First-principles data

| compound | symmetry | system | theory | result | experiment |
|---|---|---|---|---|---|
| K2PdC2 | P-3m1 | - | PBEsol, quasi-harmonic to first order | orientationally averaged linear TEC α at T = 300 K (GGA-PBEsol) 20.8 ppm/°C; mode-averaged Grüneisen parameter at 300 K calculated with the PBEsol functional 1.11; PBEsol thermal pressure coefficient at 300 K 1.63 MPa/K; a-axis thermal expansion coefficient at 300 K (PBEsol) 34.4 ppm/°C; PBEsol linear thermal expansion coefficient along the b axis at 300 K 34.4 ppm/°C; PBEsol thermal expansion coefficient of lattice parameter c at T = 300 K -6.4 ppm/°C | - |
| Fe2In3Sn3O7 | R3m | - | r2SCAN+rVV10 | calculated Eg^dir 1.34 eV | - |
| Cs4TlBr5 | R-3m | - | DD-RSH-CAM with spin-orbit coupling | calculated bandgap energy 5.8 eV | - |
| copper tungstate (CuWO4) | P21 | - | DFT-r2SCAN | magnetization M 0.0 μB/atom | - |
| CsInH4 | P4/mmm | - | DFT-r2SCAN | magnetization M 0.0 μB/atom | - |
| silver carbonate (Ag2CO3) | P3 | - | PBE+D3 | calculated density 5.84 g/cm3 | Ag2CO3 (P21/m): density 6077 kg/m³ (298 K) |
| Ta3MoS2 | P4mm | - | r2SCAN+rVV10 | formation energy from the elements -0.7 eV/atom | - |
| YCuZnAs2 | P3m1 | - | DFT-HSE06 | calculated bandgap energy 0.5 eV | - |
| Ca3Mg5Si4 | Pm | - | DFT-r2SCAN | calculated bandgap energy 0.0 eV | - |
| YRh2SnSi | P4/nmm | - | DFT-r2SCAN | magnetization M 0.0 μB/atom | - |
| BaPd2As2 | I4/mmm | - | DFT-r2SCAN | modulus of rigidity 35 GPa; Young's modulus (Y) 93 GPa | - |
| BaPt4Ga | Cmmm | - | DFT-r2SCAN | formation energy from the elements -0.7 eV/atom | - |
| Ac2MgSb4 | I-4m2 | - | r2SCAN+rVV10 | magnetization M 0.0 μB/atom | - |
| L21 Pd2TiSn | - | - | DFT-PBE | formation energy from the elements -0.6 eV/atom | - |
| double perovskite Ba2ScSbO6 | - | - | DFT-r2SCAN | energy liberated on incorporation of CO2 1.32 eV per molecule; gravimetric CO2 uptake in the first step 12.3 % | - |
| HgAlCrS4 | Imma | - | DFT-r2SCAN | magnetization M 0.0 μB/atom | - |
| VSiP | P4/nmm | - | DFT-r2SCAN | formation energy from the elements -0.5 eV/atom | - |
| La4Nb2N7 | P4/mmm | - | DFT-r2SCAN | calculated density 6.72 g/cm3; energy above the lowest-energy combination of other phases 33 meV atom⁻¹; E_coh per atom 6.30 eV/atom; total DOS at the Fermi energy 0.14 per eV per atom | - |
| nickel trifluoride (NiF3) | R-3 | transition: Curie | PBE+U linear response, mean field | TC^MFA (linear response) 235 K | - |
| Cu2WO4 | I41/amd | - | DFT-PBE | magnetization M 0.0 μB/atom | - |
| BaTiFeAs2 | I-4m2 | - | DFT-r2SCAN | magnetization M 0.4 μB/atom | - |
| Gd2CdS4 | I-42d | - | DFT-PBE | calculated density 5.17 g/cm3; energy above the lowest-energy combination of other phases 55 meV atom⁻¹; E_coh per atom 4.54 eV/atom | Gd2CdS4 (Th3P4 type, I-43d): density 5.76 g/cm³ |
| CaReO3 | R-3 | - | DFT-r2SCAN | largest atomic magnetic moment 1.43 Bohr magnetons; magnetization 0.00 T; min(E_non-FM) − EFM -88.1 meV per magnetic atom | - |
| TlAg3Te2 | C2/m | - | DFT-HSE06 | calculated Eg^dir 1.04 eV | - |